First-principles data

B2GP-PLYP-D3(BJ)//ωB97X-D3(BJ) gives the gas-phase dissociative ionization e⁻ + SiF2(OSiMe3) → SiF2⁺ + OSiMe3 + 2 e⁻ (remark: not checked against measurements) a thermodynamic energy threshold E_thr at 0 K of 14.47 eV.
CCSD(T)//ωB97X-D3(BJ) predicts that dissociative electron attachment to gas-phase (CF3)2CHOH yielding (CF3)2COH⁻ + H (parent molecule: hexafluoroisopropanol) (remark: not checked against measurements) has a thermodynamic energy threshold E_thr at 0 K of 2.03 eV.
r²SCAN-D4//ωB97X-D3(BJ) gives the gas-phase ion-pair dissociation e⁻ + BHBr2 → BHBr⁺ + Br⁻ + e⁻ (remark: not checked against measurements) a thermodynamic energy threshold E_thr at 0 K of 8.65 eV.
B2GP-PLYP-D3(BJ)//ωB97X-D3(BJ) predicts that the gas-phase dissociative ionization e⁻ + SnMe3(OiPr) → SnMe3⁺ + OiPr + 2 e⁻ (remark: not checked against measurements) has a thermodynamic energy threshold E_thr at 0 K of 9.93 eV.
PBE0-D3(BJ)//ωB97X-D3(BJ) predicts that the gas-phase DEA channel H3PO4 + e⁻ → PO(OH)2⁻ + OH (parent molecule: phosphoric acid) (remark: not checked against measurements) has a thermodynamic energy threshold E_thr at 0 K of 2.76 eV.
B2GP-PLYP-D3(BJ)//ωB97X-D3(BJ) gives the gas-phase dissociative ionization e⁻ + WF5 → WF4 + F⁺ + 2 e⁻ (remark: not checked against measurements) a thermodynamic energy threshold E_thr at 0 K of 22.01 eV.
r²SCAN-D4//ωB97X-D3(BJ) gives the gas-phase ion-pair dissociation e⁻ + IrFCl2 → IrCl2⁺ + F⁻ + e⁻ (remark: not checked against measurements) a thermodynamic energy threshold E_thr at 0 K of 9.89 eV.
PBE0-D3(BJ)//ωB97X-D3(BJ) predicts that the gas-phase dissociative electron attachment e⁻ + MoO2(NMe2)2 → MoO(NMe2)2⁻ + O (remark: not checked against measurements) has a thermodynamic energy threshold E_thr at 0 K of 5.97 eV.
r²SCAN-D4//ωB97X-D3(BJ) gives the gas-phase dissociative electron attachment e⁻ + InCl(NMe3) → In(NMe3) + Cl⁻ (remark: not checked against measurements) a thermodynamic energy threshold E_thr at 0 K of 1.04 eV.
r²SCAN-D4//ωB97X-D3(BJ) predicts that the dissociation of an isolated MoCl3I molecule into MoCl3 and I⁻ upon capture of a free electron (remark: not checked against measurements) has a thermodynamic energy threshold E_thr at 0 K of -0.63 eV.
r²SCAN-D4//ωB97X-D3(BJ) predicts that dissociative ionization of gaseous Ag(O2CH) by electron impact yielding Ag⁺ + O2CH + 2 e⁻ (remark: not checked against measurements) has a thermodynamic energy threshold E_thr at 0 K of 10.64 eV.
r²SCAN-D4//ωB97X-D3(BJ) predicts that the gas-phase ion-pair dissociation e⁻ + SeOCl2 → SeCl2⁺ + O⁻ + e⁻ (remark: not checked against measurements) has a thermodynamic energy threshold E_thr at 0 K of 11.53 eV.
r²SCAN-D4//ωB97X-D3(BJ) gives the gas-phase dissociative ionization e⁻ + SnH2Br2 → SnHBr2⁺ + H + 2 e⁻ (remark: not checked against measurements) a thermodynamic energy threshold E_thr at 0 K of 10.87 eV.
B2GP-PLYP-D3(BJ)//ωB97X-D3(BJ) predicts that the electron-induced loss of a singly charged bromine cation from gas-phase GeClBr3 leaving neutral GeClBr2 and 2 free electrons (remark: not checked against measurements) has a thermodynamic energy threshold E_thr at 0 K of 14.78 eV.
PBE0-D3(BJ)//ωB97X-D3(BJ) predicts that the gas-phase dissociative electron attachment e⁻ + CoCp(PH3) → Co(PH3)⁻ (rearranged) + Cp (remark: not checked against measurements) has a thermodynamic energy threshold E_thr at 0 K of 2.69 eV.
PBE0-D3(BJ)//ωB97X-D3(BJ) predicts that the gas-phase dissociative electron attachment e⁻ + ZrCl4(NHMe2) → ZrCl3(NHMe2)⁻ + Cl (remark: not checked against measurements; a ground state's spin is unsure) has a thermodynamic energy threshold E_thr at 0 K of 4.01 eV.
r²SCAN-D4//ωB97X-D3(BJ) predicts that the gas-phase dissociative ionization e⁻ + GeCl2 → GeCl + Cl⁺ + 2 e⁻ (remark: not checked against measurements) has a thermodynamic energy threshold E_thr at 0 K of 17.14 eV.
B2GP-PLYP-D3(BJ)//ωB97X-D3(BJ) gives electron ionization of gaseous Pt(CO)2(NH3) with neutral loss of Pt(CO)(NH3) to leave CO⁺ and 2 free electrons (remark: not checked against measurements) a thermodynamic energy threshold E_thr at 0 K of 14.68 eV.
r²SCAN-D4//ωB97X-D3(BJ) predicts that the gas-phase dissociative ionization e⁻ + ZnEt(OSiMe3) → Zn(OSiMe3)⁺ (rearranged) + C2H5 + 2 e⁻ (remark: not checked against measurements) has a thermodynamic energy threshold E_thr at 0 K of 8.92 eV.
ωB97M-V//ωB97X-D3(BJ) predicts that the electron-induced loss of a singly charged chlorine cation from gas-phase AuCl(N2) leaving neutral Au(N2) and 2 free electrons (remark: not checked against measurements; a ligand is only loosely held, with no true bond) has a thermodynamic energy threshold E_thr at 0 K of 17.02 eV.
CCSD(T)//ωB97X-D3(BJ) gives the gas-phase dissociative ionization e⁻ + BH2(tBu) → BH2⁺ + tBu + 2 e⁻ (remark: not checked against measurements) a thermodynamic energy threshold E_thr at 0 K of 12.31 eV.
PBE0-D3(BJ)//ωB97X-D3(BJ) predicts that the gas-phase dissociative electron attachment e⁻ + Ti(NH2)2(NMe2)2 → Ti(NH2)2(NMe2) + NMe2⁻ (remark: not checked against measurements) has a thermodynamic energy threshold E_thr at 0 K of 2.70 eV.
CCSD(T)//ωB97X-D3(BJ) gives the gas-phase dissociative ionization e⁻ + AlCl(OMe) → Al(OMe)⁺ + Cl + 2 e⁻ (remark: not checked against measurements) a thermodynamic energy threshold E_thr at 0 K of 11.67 eV.
r²SCAN-D4//ωB97X-D3(BJ) gives the dissociation of an isolated TiCl3(NC4H8) molecule into TiCl2(NC4H8) and Cl⁻ upon capture of a free electron (ligand: pyrrolidino) (remark: not checked against measurements) a thermodynamic energy threshold E_thr at 0 K of 0.86 eV.